DFT results

LiSbSe2 (Cm); PBE; theoretical density: 4.850 g/cc; ⟨dNN⟩: 2.657 angstrom; lattice parameter a: 5.785 angstrom; length of lattice vector b: 5.725 angstrom; c-axis length: 5.930 angstrom; β (conventional cell): 92.05 °
MgCo (P-6m2); PBEsol; theoretical density: 4.981 g/cc; ⟨dNN⟩: 2.653 angstrom; lattice parameter a: 2.744 angstrom; c-axis length: 4.257 angstrom; mean distance d_avg of the 12 nearest atoms from the Mg site: 2.698 angstrom
Pd2GeSi (P4/mmm); PBE; theoretical density: 8.453 g/cc; ⟨dNN⟩: 2.653 angstrom; mean distance d_avg of the 13 nearest atoms from the Pd site: 2.833 angstrom
ordered Mg0.75Zn0.25O (Pm-3m), +1.6% (001) biaxial strain; PBE; theoretical density: 4.223 g/cc; ⟨dNN⟩: 2.110 angstrom; shortest O–neighbor distance in the first coordination shell: 2.110 angstrom; longest O–X distance (X = first-shell neighbor): 2.171 angstrom; strain component in the direction normal to (001): -1.216 %
ordered BaZr0.5Hf0.5O3 (P4/mmm); LDA; theoretical density: 7.527 g/cc; ⟨dNN⟩: 2.236 angstrom; lattice parameter a: 5.846 angstrom; c-axis length: 4.133 angstrom; mean distance d_avg of the 6 nearest atoms from the Hf site: 2.065 angstrom
Al2CuCo (R3m); PBE; theoretical density: 5.444 g/cc; ⟨dNN⟩: 2.499 angstrom; lattice parameter a: 2.748 angstrom; c-axis length: 24.69 angstrom; mean distance d_avg of the 12 nearest atoms from the Co site: 2.620 angstrom
Cu2ClF (P4/mmm); r²SCAN; theoretical density: 5.434 g/cc; lattice parameter a: 3.525 angstrom; c-axis length: 4.466 angstrom; mean distance d_avg of the 6 nearest atoms from the Cu site: 2.406 angstrom
Al3As2Sb (Cm); r²SCAN; theoretical density: 3.909 g/cc; ⟨dNN⟩: 2.493 angstrom; lattice parameter a: 21.46 angstrom; length of lattice vector b: 4.133 angstrom; c-axis length: 7.163 angstrom; β (conventional cell): 109.4 °
Cs2TiCl6 (Fm-3m); PBEsol; theoretical density: 3.336 g/cc; ⟨dNN⟩: 2.621 angstrom; lattice parameter a: 10.16 angstrom; mean distance d_avg of the 6 nearest atoms from the Ti site: 2.343 angstrom; vs measured: density = 3.28 g/cm³ (298 K), a = 10.24 Å (K2PtCl6 type (J1_1))
InY2N3 (C2/m); PBE; theoretical density: 6.518 g/cc; ⟨dNN⟩: 2.411 angstrom; lattice parameter a: 5.963 angstrom; length of lattice vector b: 10.31 angstrom; c-axis length: 5.898 angstrom; β (conventional cell): 109.9 °
FeNi (R-3m); PBEsol; theoretical density: 8.855 g/cc; ⟨dNN⟩: 2.469 angstrom; lattice parameter a: 2.469 angstrom; c-axis length: 12.21 angstrom; shortest interatomic distance involving Ni: 2.469 angstrom; vs measured: FeNi (tetrataenite, P4/mmm): density = 8.28 g/cm³
HgPbS2 (Amm2); rev-vdW-DF2; theoretical density: 7.916 g/cc; ⟨dNN⟩: 2.705 angstrom; lattice parameter a: 3.896 angstrom; length of lattice vector b: 3.789 angstrom; c-axis length: 13.41 angstrom; mean distance d_avg of the 5 nearest atoms from the Hg site: 2.762 angstrom
AlCuIr (Fmmm); PBEsol; theoretical density: 11.51 g/cc; ⟨dNN⟩: 2.464 angstrom; lattice parameter a: 4.739 angstrom; length of lattice vector b: 7.410 angstrom; c-axis length: 9.294 angstrom; first-shell ⟨d⟩ at the Ir site: 2.583 angstrom
PdC6 (P6/mmm); PBEsol; theoretical density: 4.489 g/cc; ⟨dNN⟩: 1.575 angstrom; lattice parameter a: 4.316 angstrom; c-axis length: 4.092 angstrom; mean distance d_avg of the 12 nearest atoms from the Pd site: 2.507 angstrom
ordered Hg0.25Cd0.75S (P3m1); PBE; theoretical density: 5.249 g/cc; ⟨dNN⟩: 2.574 angstrom; lattice parameter a: 4.212 angstrom; c-axis length: 13.71 angstrom; mean distance d_avg of the 4 nearest atoms from the Cd site: 2.572 angstrom
ordered Sr0.5Ca0.5Zr0.5Ti0.5O3 (P4/n); PBE; theoretical density: 4.708 g/cc; ⟨dNN⟩: 2.094 angstrom; lattice parameter a: 5.615 angstrom; c-axis length: 8.116 angstrom
niobium nitride (NbN) (P-62m); PBEsol; theoretical density: 7.904 g/cc; ⟨dNN⟩: 2.074 angstrom; lattice parameter a: 5.190 angstrom; c-axis length: 2.888 angstrom; first-shell ⟨d⟩ at the Nb site: 2.131 angstrom; vs measured: NbN (hexagonal): density = 8.43 g/cm³
VMoSe4 (P-6m2); rev-vdW-DF2; theoretical density: 6.316 g/cc; ⟨dNN⟩: 2.516 angstrom; lattice parameter a: 3.311 angstrom; c-axis length: 12.81 angstrom; mean distance d_avg of the 3 nearest atoms from the Se site: 2.516 angstrom
body-centered cubic molybdenum; PBEsol; theoretical density: 10.36 g/cc; ⟨dNN⟩: 2.713 angstrom; lattice parameter a: 3.133 angstrom; mean distance d_avg of the 8 nearest atoms from the Mo site: 2.713 angstrom; vs measured: density = 10.22 g/cm³ (at STP), a = 3.147 Å (bcc, high-purity compact metal)
Sn3SeTe2 (C2/m); r²SCAN; theoretical density: 6.247 g/cc; ⟨dNN⟩: 3.073 angstrom; lattice parameter a: 7.657 angstrom; length of lattice vector b: 13.29 angstrom; c-axis length: 7.656 angstrom; β (conventional cell): 109.6 °
Co4NbTi (F-43m); PBE; theoretical density: 8.397 g/cc; ⟨dNN⟩: 2.489 angstrom; lattice parameter a: 6.678 angstrom; mean distance d_avg of the 16 nearest atoms from the Nb site: 2.800 angstrom
In2AlN3 (P3m1); PBEsol; theoretical density: 6.003 g/cc; ⟨dNN⟩: 2.017 angstrom; lattice parameter a: 3.377 angstrom; c-axis length: 8.366 angstrom; mean distance d_avg of the 4 nearest atoms from the N site: 2.079 angstrom
ordered AgGa0.5Al0.5S2 (Aem2); PBE; theoretical density: 4.109 g/cc; ⟨dNN⟩: 2.325 angstrom; lattice parameter a: 8.115 angstrom; length of lattice vector b: 7.954 angstrom; c-axis length: 11.04 angstrom
NbTi4N5 (R-3m); r²SCAN; theoretical density: 6.024 g/cc; ⟨dNN⟩: 2.124 angstrom; lattice parameter a: 3.013 angstrom; c-axis length: 37.27 angstrom; mean distance d_avg of the 6 nearest atoms from the Ti site: 2.121 angstrom